DFT results

- ZnBr adsorbed on W(110): r2SCAN+rVV10//rev-vdW-DF2 (remark: the same calculation in rev-vdW-DF2 missed its lab check; some starts fell apart, so it may be short-lived) formation energy (reference species: Zn(s), HBr(g), H2(g)) -2.16 eV
- Ni(cyclo[C(CHCH3)CHCHCHCH]) adsorbed on Ni-terminated δ-Ni2Si(100) (axes b < a < c): r2SCAN+rVV10//rev-vdW-DF2 (remark: the same calculation in rev-vdW-DF2 missed its lab check) formation energy (reference species: Ni(s), CH4(g), H2(g)) 5.89 eV
- Mo(CH3C(CH2)(CH3)N)((CH3)3CN) adsorbed on Si-terminated hexagonal MoSi2(10-11): RPBE//rev-vdW-DF2 (remark: the same calculation in rev-vdW-DF2 missed its lab check) ΔE_form (ref. Mo(s), CH4(g), NH3(g), H2(g)) 8.24 eV
- CHCHCHCHCH on Ir(111): r2SCAN+rVV10//rev-vdW-DF2 (remark: the same calculation in rev-vdW-DF2 missed its lab check) E_f (vs. CH4(g), H2(g)) 4.14 eV
- Zr(N(CH3)2)2Cp adsorbed on Si-terminated ZrSi2(021) (axes c < a < b): rev-vdW-DF2 (remark: this method missed its lab check) ΔE_form (ref. Zr(s), CH4(g), NH3(g), H2(g)) 5.23 eV
- CH on Si-precovered (13.5 nm⁻²), Si-terminated CoSi2(111), periodic surface cell of 1.12 square nanometres: RPBE//rev-vdW-DF2 (remark: the same calculation in rev-vdW-DF2 missed its lab check on clean surfaces) E_f (vs. CH4(g), H2(g)) 1.25 eV, change in adsorption energy relative to the clean surface (positive = weaker binding) -1.06 eV
- cyclo-C(CHCH2)CHCHCHCH adsorbed on Ru(0001): optB88-vdW//rev-vdW-DF2 (remark: the same calculation in rev-vdW-DF2 missed its lab check) E_f (vs. CH4(g), H2(g)) 4.94 eV
- substitutional N at the O site in a-InGaZnO with In:Ga:Zn = 3:2:1, O site with Ga–O = 2.00 Å and In–O = 2.15, 2.17, 2.23 Å before defect formation, EF = E_CBM, chemical potentials from ½N2 and ½O2: HISS (remark: a learned potential made the glass; not checked against measurements, and a related check on crystals missed; one site in one model) ΔEf (charge +1) 6.46 eV, ΔEf (charge -1) 4.15 eV
- interstitial-type H defect near the interface of a monoclinic HfO2(001) layer on non-crystalline SiO2, 0.9 Å into the amorphous SiO2 from interface 1, bonded to 1 O at charge +1, bonded to 1 Si at charge -1, Fermi level at the VBM of monoclinic HfO2, against H2 molecules: DFT-r2SCAN (remark: one site in one model; the H stays a proton, with its electrons on the stack's own atoms; not checked against measurements) ΔEf, charge state 0 2.13 eV
- Mo((CH3)3CN)2(NH3) adsorbed on Mo/N-terminated β-Mo2N(001): rev-vdW-DF2 (remark: this method missed its lab check; the program warned about an electronic state) ΔE_form (ref. Mo(s), CH4(g), NH3(g), H2(g)) 2.72 eV
- C2(ads) on Al3Ta(110) with Al termination: r2SCAN+rVV10//rev-vdW-DF2 (remark: the same calculation in rev-vdW-DF2 missed its lab check) E_f (vs. CH4(g), H2(g)) 4.46 eV
- substitutional fluorine impurity (F_O) in an amorphous oxide of In and Zn in the atomic ratio 1:5, mean over sites, Fermi level at the conduction band minimum, against ½F2 and ½O2: DFT-HSE06 (remark: a learned potential made the glass; not checked against measurements; some of its traps are shallow in r2SCAN, and may ionise in a larger cell) ΔEf (charge -1) 0.74 eV
- missing O atom near the interface of a SiO2 film on Si(110), depth 3.4 Å from interface 2 into amorphous SiO2, site bonded to 2 Si, EF at VBM(Si), relative to gas-phase O2 molecules: HISS (remark: one site in one model; not checked against measurements) ΔEf, charge state +2 5.55 eV, ΔEf, charge state 0 5.54 eV
- CH2C(C)CH on Mo(111): optB88-vdW//rev-vdW-DF2 (remark: the same calculation in rev-vdW-DF2 missed its lab check) E_f (vs. CH4(g), H2(g)) 3.18 eV
- iPr-amd adsorbed on Ni/Si-terminated NiSi(010) (axes b < a < c), iPr-amd: N,N'-diisopropylacetamidinate: optB88-vdW//rev-vdW-DF2 (remark: the same calculation in rev-vdW-DF2 missed its lab check) E_f [CH4(g)/NH3(g)/H2(g) reference] 4.27 eV
- substitutional N at the O site in a-InGaZnO with In:Ga:Zn = 2:2:1, site: O, original coordination: 3 In (2.05, 2.07, 2.14 Å), Fermi level: CBM, reference states: ½N2 and ½O2: HISS (remark: a learned potential made the glass; not checked against measurements, and a related check on crystals missed; one site in one model) ΔEf (charge +1) 5.70 eV, ΔEf (charge -1) 3.81 eV
- one H2O inserted into the amorphous In2O3 network as either an intact molecule or a pair of hydroxyls, at a site beside a void where it rests at charge 0 as two hydroxyls, with O bonded to In at 2.19 Å, In at 2.20 Å, In at 2.62 Å, and O bonded to In at 2.21 Å, In at 2.23 Å, Fermi level at the conduction band minimum, against water vapour: HISS (remark: a learned potential made the glass; not checked against measurements, and a related check on crystals missed; without dispersion; one site in one model) ΔEf (charge 0) -0.95 eV
- interstitial oxygen in amorphous InGaZnO4, at a site where it rests at charge 0 as a peroxide ion, with O bonded to In at 2.24 Å, In at 2.25 Å, In at 2.30 Å, and O bonded to Ga at 2.09 Å, Ga at 2.32 Å, Fermi level at the conduction band minimum, against ½O2: DFT-r2SCAN (remark: a learned potential made the glass; not checked against measurements, and a related check on crystals missed; a single hole may be bound too weakly; one site in one model) ΔEf (charge -1) 0.10 eV
- CH2C(CH2)C(CH2)CH2(ads) on RuAl(100) with Al termination: rev-vdW-DF2 (remark: this method missed its lab check) E_f (vs. CH4(g), H2(g)) 4.34 eV
- Al atom adsorbed on the Cu(111) surface: rev-vdW-DF2 (remark: this method missed its lab check) E_f vs. bulk Al 0.22 eV
- amorphous indium gallium zinc oxide (In:Ga:Zn = 10:1:1 in atomic ratio) with interstitial oxygen, at a site where it rests at charge 0 as a peroxide ion, with O bonded to In at 2.28 Å, In at 2.28 Å, and O bonded to Ga at 1.92 Å, In at 2.23 Å, In at 2.60 Å, Fermi level at the conduction band minimum, against ½O2: DFT-HSE06 (remark: a learned potential made the glass; not checked against measurements, and a related check on crystals missed; one site in one model) ΔEf (charge 0) 1.01 eV
- interstitial F in amorphous Ga-Zn oxide (Ga:Zn = 2:1), at a site where it rests at charge -1 as a fluoride ion, with F bonded to Ga at 1.92 Å, Zn at 2.10 Å, Fermi level at the conduction band minimum, against ½F2: HISS (remark: a learned potential made the glass; not checked against measurements; one site in one model) ΔEf (charge -1) -4.20 eV
- CHCHCCCH* on Si-terminated IrSi(011) (setting with b < a < c): RPBE//rev-vdW-DF2 (remark: the same calculation in rev-vdW-DF2 missed its lab check) E_f (vs. CH4(g), H2(g)) 7.70 eV
- substitutional fluorine impurity (F_O) in an amorphous oxide of In and Zn in the atomic ratio 2:1, O site initially coordinated by four In (2.13, 2.17, 2.18, 2.24 Å), Fermi level at the CBM, chemical potentials from ½F2 and ½O2: HSE06 (relaxed in HSE06) (remark: a learned potential made the glass; not checked against measurements; one site in one model; the glass itself moved as HSE06 relaxed it) ΔEf (charge +1) -1.49 eV
- Sc(cyclo[CCHCHCHCH])Cp2 adsorbed on Al/Sc-terminated Al3Sc(111): RPBE//rev-vdW-DF2 (remark: the same calculation in rev-vdW-DF2 missed its lab check; the surface itself rearranges) formation energy (reference species: Sc(s), CH4(g), H2(g)) 17.14 eV
- SiIOC(CH3)(CHC(CH3)(O))(ads) on PtSi(011) with Si surface termination (axis convention b < a < c): r2SCAN+rVV10//rev-vdW-DF2 (remark: the same calculation in rev-vdW-DF2 missed its lab check) E_f vs. CH4(g), H2O(g), SiH4(g), HI(g) and H2(g) 1.62 eV
- Ti(HBr)(NH)Br3 on N/Ti-terminated TiN(100): r2SCAN+rVV10//rev-vdW-DF2 (remark: the same calculation in rev-vdW-DF2 missed its lab check) ΔE_form (ref. Ti(s), HBr(g), NH3(g), H2(g)) -8.60 eV
- SiBrI2(ads) on Mo3Si(110) with Si termination: r2SCAN+rVV10//rev-vdW-DF2 (remark: the same calculation in rev-vdW-DF2 missed its lab check) formation energy referenced to gas-phase HBr, SiH4, HI and H2 -4.33 eV
- substitutional F at the O site in a-InGaZnO with In:Ga:Zn = 3:1:1, mean over sites, Fermi level at the conduction band minimum, against ½F2 and ½O2: HISS (remark: a learned potential made the glass; not checked against measurements; some sites trap no further electrons) ΔEf (charge +1) -0.98 eV
- F_i defect in amorphous In-Ga oxide, cation ratio In:Ga = 3:1, fluoride site at q = -1, F–In bond lengths 2.25, 2.36 and 2.37 Å, EF at the CBM, referenced to ½F2: DFT-r2SCAN (remark: a learned potential made the glass; not checked against measurements; one site in one model) ΔEf (charge -1) -2.83 eV
- CNH on Co/Si-terminated CoSi(100): RPBE//rev-vdW-DF2 (remark: the same calculation in rev-vdW-DF2 missed its lab check) E_f [CH4(g)/NH3(g)/H2(g) reference] 2.12 eV
- Al(EtCp)(CH3) adsorbed on Al/Co-terminated CoAl(110): RPBE//rev-vdW-DF2 (remark: the same calculation in rev-vdW-DF2 missed its lab check) formation energy (reference species: Al(s), CH4(g), H2(g)) 7.62 eV